First-principles data

Q: What does r2SCAN + T-matrix and Boltzmann transport give for Fe_i in beta-Si3N4 (defect charge +1, spin moment 3 μ_B, concentration 1·10²⁰ cm⁻³, neglecting scattering by free electrons and holes) (remark: this method missed its lab check on dopants that give free carriers; the defect's scattering is probably a little low; leaves out scattering by the defect's spin or reorientation; this method makes the pure crystal's conductivity far too high)?
A: The mean phonon-defect scattering rate τ⁻¹ at 2 THz from the force-constant perturbation V_K alone is 0.18 ns⁻¹, the mean phonon-defect scattering rate τ⁻¹ at 3 THz from the force-constant perturbation V_K alone is 2.5 ns⁻¹, the mean phonon-defect scattering rate τ⁻¹ at 4 THz from the force-constant perturbation V_K alone is 2.1 ns⁻¹, the mean phonon-defect scattering rate τ⁻¹ at 6 THz from the force-constant perturbation V_K alone is 6.9 ns⁻¹, the mean phonon-defect scattering rate τ⁻¹ at 8 THz from the force-constant perturbation V_K alone is 16 ns⁻¹ and the mean phonon-defect scattering rate τ⁻¹ at 12 THz from the force-constant perturbation V_K alone is 30 ns⁻¹.

Task: estimate the a mean-field microkinetic model on RPBE//rev-vdW-DF2 (worse than guessing on published processes) result for thermal atomic layer deposition of rhodium on Rh(111) with Rh(acac)(CO)2 followed by O2 and then CH3OH (doses: 10 Pa for 2 s then 100 Pa for 10 s then 100 Pa for 10 s, with 5 s purges, acac: acetylacetonate) (remark: this model missed its lab check; depends on steps whose barriers are unknown; the model has no sink for the precursor's carbon, so any that stays limits growth).
Answer: T_min of the ALD window (scan range 50–400 °C) 225 °C

Q: What does LAK ΔSCF on r2SCAN geometries give for a Zn atom (neighbours O at 1.98, 2.00 and 2.12 Å; H at 1.60 Å; nearest metal Ga at 2.85 Å; 1.6 Å from the defect) at an O vacancy holding one H (charge +1; as H on metal; the missing O was bonded to 2 In, 1 Ga and 1 Zn; nearest metals Zn at 1.9 Å, In at 2.2 Å, Ga at 2.4 Å, In at 2.6 Å and Zn at 3.1 Å) in amorphous In-Ga-Zn oxide (In:Ga:Zn = 2:1:2) (remark: not checked against measurements; a learned potential made the glass; without the cell's charged background, about 0.2 eV higher per unit of positive charge)?
A: The Zn 2p core-level binding energy shift relative to the Zn average in the defect-free film is 0.65 eV.

Task: estimate the transition-state theory on ωB97M-V//r2SCAN+rVV10 result for the reaction AsH3(g) + H* → AsH2* + H2(g) (exchange with a surface group; the two bonds swap partners) at a surface Si atom at a step's edge on H-covered Si(001)-2×1 with unrebonded SB steps (4.73 nm² simulation cell) (remark: not checked against measurements).
Answer: log10 of the gas-surface reaction rate in s⁻¹ per free site at a reactant gas pressure of 1 Torr and 400 °C -13.4, log10 of the gas-surface reaction rate in s⁻¹ per free site at a reactant gas pressure of 1 Torr and 600 °C -9.6, log10 of the gas-surface reaction rate in s⁻¹ per free site at a reactant gas pressure of 1 Torr and 800 °C -7.2, log10 of the gas-surface reaction rate in s⁻¹ per free site at a reactant gas pressure of 1 Torr and 1000 °C -5.5, log10 k_ads→TS (k in s⁻¹) at 400 °C -5.9 and log10 k_ads→TS (k in s⁻¹) at 600 °C -1.8